{"formula": "NbHg2F6", "sg": "No. 162", "case": "neutral Nb on the Hg site (Nb(Hg)), 27-atom cell, from the pure elements", "xc": "HSE06", "remark": "doubtful: it includes the strain energy of another functional's geometry", "formation energy E_f [eV]": 3.01}
{"formula": "IrRu3 (100)", "sg": "No. 59", "case": "8.5 Å film", "xc": "WC", "WF [eV]": 5.27}
{"formula": "ZnCd5Se6 (10-10)", "sg": "No. 157", "case": "12.8 Å film", "xc": "HSE06", "calculated energy band gap [eV]": 2.24}
{"formula": "triclinic CuWO4", "sg": "P-1", "case": "(100) surface, 9.3 Å film", "xc": "PBEsol", "remark": "not the ground state; doubtful", "surface formation energy [J m-2]": 2.81}
{"formula": "Sn2AuAgSb2", "sg": "No. 115", "xc": "r2SCAN", "V/N [A^3/atom]": 26.3}
{"formula": "Au4Si", "sg": "I-42m", "xc": "r2SCAN", "density of states within about 0.2 eV of the Fermi energy [states/eV per atom]": 0.102}
{"formula": "Cd3Gd", "sg": "No. 194", "xc": "r2SCAN", "V/N [A^3/atom]": 23.7}
{"formula": "GaAgP2SeS5", "sg": "No. 1", "xc": "rev-vdW-DF2", "median energy of optical excitations [eV]": 4.774, "mixing energy relative to AgGaP2S6 and AgGaP2Se6 in the C2 structure [meV atom⁻¹]": 1.030}
{"formula": "InY3Mg2 (110)", "sg": "No. 123", "case": "5.3 Å film", "xc": "PBEsol", "density of states within about 0.2 eV of the Fermi energy [states/eV per atom]": 1.387}
{"formula": "SnInSe3", "sg": "No. 2", "case": "neutral interstitial Sn (Sn(i)), 30-atom cell", "xc": "N12", "remark": "doubtful: the average over energy may be far from the value at the Fermi level itself, and can even change the other way", "density of states within about 0.4 eV of the Fermi energy [states/eV per atom]": 0.204}
{"formula": "HgYb (110)", "sg": "No. 221", "case": "7.8 Å film", "xc": "r2SCAN", "surface formation energy [J m-2]": 0.87}
{"formula": "InAg3Au", "sg": "No. 160", "xc": "LDA", "remark": "doubtful: it includes the strain energy of another functional's geometry", "formation energy per atom [eV per atom]": 0.03}
{"formula": "Rh4Ru", "sg": "No. 166", "xc": "r2SCAN", "formation energy per atom [eV per atom]": 0.01}
{"formula": "Pd3S2", "sg": "R32", "case": "(10-11) surface, 13.1 Å film", "xc": "PBEsol", "density of states within about 0.2 eV of the Fermi energy [states/eV per atom]": 0.406}
{"formula": "Zn5Cu4Ta", "sg": "No. 123", "case": "neutral Cu on the Ta site (Cu(Ta)), 40-atom cell", "xc": "PBEsol", "density of states within about 0.4 eV of the Fermi energy [states/eV per atom]": 0.310}
{"formula": "Ni3Fe2Mn (100)", "sg": "No. 12", "case": "11.1 Å film", "xc": "r2SCAN", "density of states within about 0.2 eV of the Fermi energy [states/eV per atom]": 0.857, "near-EF spin polarization [%]": -65.40, "largest atomic spin magnetic moment [Bohr magnetons]": 3.692}
{"formula": "Cd2MgCl6", "sg": "No. 12", "case": "two-dimensional structure, 3 layers", "xc": "rVV10", "E_vac − E_VBM [eV]": 8.01}
{"formula": "CuBiO2", "sg": "C2/m", "xc": "MACE-MPA-0 (machine-learned potential)", "formation energy per atom [eV per atom]": -1.01}
{"formula": "SnRh8 (001)", "sg": "No. 139", "case": "5.8 Å film", "xc": "HSEsol", "WF [eV]": 5.02}
{"formula": "CsNa2CuS2", "sg": "I4/mmm", "case": "(100) surface, 9.9 Å film", "xc": "HSE06", "calculated energy band gap [eV]": 2.48}
{"formula": "Th7Te12", "sg": "No. 174", "case": "neutral C in an interstitial position (C(i)), 38-atom cell", "xc": "PBEsol", "density of states within about 0.4 eV of the Fermi energy [states/eV per atom]": 0.282}
{"formula": "ZrRuSb", "sg": "F-43m", "case": "(110) surface, 6.6 Å film", "xc": "PBEsol", "WF [eV]": 3.95}
{"formula": "BaCoS2O8", "sg": "R-3", "case": "neutral Co vacancy, 48-atom cell", "xc": "HSE06", "calculated ε(lowest unoccupied) − ε(highest occupied) [eV]": 0.000, "total magnetic moment per cell [Bohr magnetons]": 11, "largest atomic spin magnetic moment [Bohr magnetons]": 3.084}
{"formula": "CuNaRbP", "sg": "No. 11", "case": "neutral Cu vacancy defect (Vac(Cu)), 32-atom cell, from the pure elements", "xc": "r2SCAN", "formation energy E_f [eV]": 1.35}
{"formula": "Au3PdHf2", "sg": "No. 99", "xc": "PBEsol", "density of states within about 0.2 eV of the Fermi energy [states/eV per atom]": 0.296, "GH [GPa]": 63.62, "Young's modulus (Voigt–Reuss–Hill average) [GPa]": 170.9, "single-crystal elastic constant C11 [GPa]": 215.9, "single-crystal elastic constant C12 [GPa]": 180.9, "single-crystal elastic constant C13 [GPa]": 127.8}
{"formula": "V2Rh3", "sg": "Immm", "xc": "PBEsol", "density of states within about 0.2 eV of the Fermi energy [states/eV per atom]": 1.053}
{"formula": "L11 CuPt", "case": "Pt-site Cd (Cd(Pt)), 25% Cd", "xc": "HSEsol", "density of states within about 0.4 eV of the Fermi energy [states/eV per atom]": 0.307}
{"formula": "monoclinic As2Te3", "case": "As-site Al (Al(As)) (3-fold site), 1 in 12", "xc": "LDA", "remark": "doubtful: it includes the strain energy of another functional's geometry", "energy of substitution [eV]": -0.70}
{"formula": "CuFeHf2", "sg": "No. 123", "xc": "HSE06", "calculated energy band gap [eV]": 0.00}
{"formula": "Co2Mn3 (001)", "sg": "No. 15", "case": "5.8 Å film", "xc": "r2SCAN", "density of states within about 0.2 eV of the Fermi energy [states/eV per atom]": 0.961, "near-EF spin polarization [%]": -19.03, "largest atomic spin magnetic moment [Bohr magnetons]": 3.867}
{"formula": "ZnCdMg2O4", "sg": "No. 123", "case": "neutral Zn vacancy defect (Vac(Zn)), 32-atom cell, from the pure elements", "xc": "MACE-MPA-0 (machine-learned potential)", "formation energy E_f [eV]": 2.28}
{"formula": "TaLaBa2O6", "sg": "No. 148", "case": "La-site Eu (Eu(La)), 1 in 4", "xc": "MVS", "total magnetic moment per cell [Bohr magnetons]": 6, "largest atomic spin magnetic moment [Bohr magnetons]": 5.914}